When a substitutional Ag impurity at the Al site (Ag_Al) in wurtzite AlN (charge +1, spin 3/2, about C3v symmetry, nucleus: N with 4 Al at 1.88 to 1.89 Å, 4.78 Å from the atom with the most spin, mean of 3 alike) is calculated with r²SCAN on HSE06 geometries, the quadrupole coupling eQVzz/h of ¹⁴N is -0.06 MHz and the net spin on the atom (in its Voronoi cell) is 0.029 electrons.
We ran r²SCAN on HSE06 geometries on As on N's site next to Cd on Ga's site in wurtzite GaN (space group P63mc) (charge 0, spin 1/2, about Cs symmetry, nucleus: N with 3 Ga at 1.90 to 1.92 Å and 1 Cd at 2.12 Å, 3.47 Å from the atom with the most spin, mean of 3 alike) and found that its quadrupole coupling eQVzz/h of ¹⁴N is -0.70 MHz and its net spin on the atom (in its Voronoi cell) is 0.071 electrons.